| Compound | Symmetry | Case | Method | Remark | Result |
|---|---|---|---|---|---|
| PtAu2 | P-3m1 | - | HSE12 | - | calculated E_gap 0.00 eV |
| Rb2CsTeH | P4/mmm | - | DFT (PBEsol) | - | Debye characteristic temperature from elastic data 157.7 K |
| Hf2CrN3 | Immm | +0.75% biaxial strain in the (001) plane | DFT (PBEsol) | without LO-TO splitting | highest-frequency Γ mode without LO–TO splitting 626 1/cm |
| Ti4RuCu3 | P4mm | - | MACE-MPA-0 (machine-learned potential) | without LO-TO splitting | highest-frequency Γ mode without LO–TO splitting 273 1/cm |